We ran DFT (PBE) on the (100) surface of LiBe2PbGe (P4/nmm) (3.9 Å film) (remark: doubtful) and found that its electronic DOS in a window of about ±0.2 eV centered on the Fermi energy is 0.384 states/eV per atom.

We ran DFT (PBEsol) on BaSrTiSnO6 (Pmmm) and found that its calculated E_gap is 2.41 eV.

When a P-for-Se substitution (site 2 of 3) in ZnHgSSe (P3m1, No. 156) (substituted fraction x = 1/9) is calculated with DFT (PBEsol), the lattice parameter a is 4.018 angstrom, the lattice constant c is 20.25 angstrom, the mean distance between the dopant and its 4 nearest neighbours is 2.309 angstrom and the change in cell volume per atom is -1.029 %.

We ran DFT (PBEsol) on a neutral O vacancy (site 2 of 4) in ScTaO4 (Pc) (24-atom cell, from the pure elements) and found that its ΔE_f is 6.05 eV.

When Pb4Ag (Ccce, No. 68) is calculated with MS2, the electronic DOS in a window of about ±0.4 eV centered on the Fermi energy is 0.462 states/eV per atom.

When the (100) MoNb surface (Cmmm, No. 65) (t_film = 4.8 Å) is calculated with DFT (PBEsol), the electronic DOS in a window of about ±0.2 eV centered on the Fermi energy is 1.404 states/eV per atom.

We ran HSE06 hybrid DFT on the (111) Cu3Au-type SnPd3 surface (t_film = 13.8 Å) and found that its workfunction is 4.78 eV.

When Al3Ag (R-3m, No. 166) is calculated with DFT (PBEsol), the volume per atom is 16.3 Å^3/atom.